Crystal  Space group  Case  Method  Remark  Result
RbGaSe₃  R3̄  -  r2SCAN+rVV10  -  formation energy -0.86 eV per atom
K₂Gd₂Y₂O₃NI₅  C2/m  -  HSEsol  the magnetic order is undecided  net magnetization 0.00 μ_B/atom
Mg₃GeS₄  Pmmn  -  HSE  -  volume per atom 21.9 Å³ per atom
HgZr₃N₂  P6̄m2  -  r²SCAN  -  density 8.97 g/cm3; E_coh 5.86 eV per atom; density of states at the Fermi energy 0.686 per eV per atom
Zn₆GaHfTiO₄N₅  Cc  (010) facet  r²SCAN  on (010), C next to Hf, H to Hf and O  r2SCAN E_act for surface dissociation of CH₄ (gas-phase initial state) 0.05 eV; r2SCAN activation energy for dissociation of adsorbed CH₄ 0.60 eV; r2SCAN transition-state energy for CH₄ dissociation 0.05 eV
monoclinic GeAs  -  -  HSEsol  -  net magnetization 0.00 μ_B/atom
Ga3AsS3  Cm  -  r2SCAN+rVV10  -  volume per atom 21.4 Å³ per atom
Fe₂CoSn  Cmcm  -  r²SCAN  61% if the elements aren't told apart  largest {hkl} Wulff area fraction 41 %
BaHfSeS2  Pnma  -  HSE  -  calculated band gap 1.48 eV
BaRhSb  P2₁3  -  r²SCAN  -  net magnetization 0.00 μ_B/atom
MnGa3O6  P-1  (001) surface, slab: large  the study of adsorption in HSE06+D4 (starting from r2SCAN's structures)  -  energy of adsorption of OH from the D4-corrected HSE06 hybrid functional 1.32 eV
TiW₂  Fd3̄m  -  r²SCAN  -  volume per atom 17.2 Å³ per atom
Sc₈C₅  C2/m  -  r²SCAN  -  K_0 101 GPa
TiNi₂Si₂  I4/mmm  -  r²SCAN  the magnetic order is undecided  net magnetization 0.07 μ_B/atom
ScCuSb  P3m1  -  r²SCAN  -  formation energy -0.66 eV per atom
Hf6Pd2CuAl3  R-3m  -  r²SCAN  -  density 10.98 g/cm3; energy above the convex hull of competing phases 58 meV atom⁻¹; E_coh 5.56 eV per atom; density of states at the Fermi energy 0.97 per eV per atom
L10 AgSbTe₂  -  (100) facet  r2SCAN+rVV10  perhaps lowered by a distortion  specific surface energy 0.41 J m⁻²
Ag₃Mg₂O₂(AsO₄)  Cm  -  HSE  -  calculated band gap 2.19 eV
IrCuGa₂  Cmme  (221) facet  r²SCAN  -  specific surface energy 1.36 J m⁻²
Hf₃ZnO  Cmcm  (010) facet  r²SCAN  -  E_vac − E_F 3.61 eV
NiAg₆Au₁₇  P6̄2m  -  r²SCAN  the magnetic order is undecided  net magnetization 0.01 μ_B/atom
Co₃BeSi₂  Cmmm  -  r²SCAN  -  highest magnetic moment on any atom 0.61 μB; magnetization 0.30 T; absolute spin polarisation at the Fermi level 58 %; E(lowest non-FM order) − E(FM) 13 meV per magnetic atom
Sr2CaO3  C2/m  -  r2SCAN+rVV10  -  formation energy -3.10 eV per atom
Nb₂Cu  Fmmm  interstitial hydrogen (Hᵢ)  r²SCAN  -  ΔM_tot of the cell on adding one H atom 0.00 μB